DFT results

bare germanium (001) surface with a 2×1 reconstruction, band of the wag of SiH2 bonded to Ge and Si (mixed with the twist of SiH2 bonded to Ge and Si; one mode per cell) at the reacting site after the step Si2H6(g) → Si2H5* + H* (at neighbouring atoms of two dimers in one row (bare Ge and bare Ge)), slab model with a cell area of 2.6 nm² by PBEsol (remark: not checked against measurements; the product may have lower forms; rough, from few k-points) -> sum of the two in-plane components of the infrared intensity per cell 620 km/mol
Al2O3 (amorphous, surface OH: 7.2 nm⁻²), band of the O-H stretch of hydrogen-bonded OH bonded to two Al (one mode per cell), slab model with a cell area of 1.1 nm² by PBEsol (remark: not checked against measurements; one small patch, and a learned potential made the glass) -> IIR per cell (E ⊥ surface) 68 km/mol
β-Si3N4(0001) (NH2: 6.0 nm⁻², NH: 6.0 nm⁻²), band of the N-H stretch of hydrogen-bonded NH2 bonded to two Si (the higher in wavenumber of 2 such; one mode per cell) at the reacting site before the step N-MoF5* + NH3 → N-MoF4(NH2)* + HF (earlier: MoF6 binds at N-H and loses F as HF; one surface proton had also moved), slab model with a cell area of 1.5 nm² by PBEsol (remark: not checked against measurements; rough, from few k-points) -> sum of the two in-plane components of the infrared intensity per cell 920 km/mol
SiO2 (amorphous, surface OH: 4.1 nm⁻²), band of the O-H stretch of OH bonded to Si (2 modes per cell) at the reacting site before the step O-H* + SiMe3Cl → O-SiMe3* + HCl, slab model with a cell area of 1.5 nm² by PBEsol (remark: not checked against measurements; one small patch, and a learned potential made the glass; rough, from few k-points) -> sum of the two in-plane components of the infrared intensity per cell 100 km/mol